Computed values

NpIn3 intermetallic [Pm-3m] / DFT (r2SCAN) / density 9.68 g/cm³ / energy above competing phases -64 meV/atom
Hf3Zr2Si4 (hafnium zirconium silicide) [P41212], (211) surface plane / DFT (r2SCAN) / surface energy 2.1 J/m2
ordered Hf0.5Zr1.5N [P-3m1] / DFT (r2SCAN) / bulk modulus 161 GPa
CsGaSe3 (cesium gallium selenide) [P21/c] / DFT (PBEsol) / formation energy -0.8 eV/atom
Sm3Mg7Ga4 intermetallic [C2/m], (112) surface plane / the study of adsorption in HSE06+D4 (starting from r2SCAN's structures) / adsorption energy of Cl by HSE06+D4 -2.65 eV
Tl2Te3O7 [P-1] / DFT (r2SCAN) / calculated least direct gap 3.17 eV
K3IrO4 [I4/mmm] / DFT (r2SCAN) / density 4.42 g/cm³ / energy above competing phases -40 meV/atom / cohesive energy 4.02 eV/atom
HfSnO3 (hafnium tin oxide) [Pbam] / hybrid DFT (HSE06) / net magnetic moment 0.0 μB/atom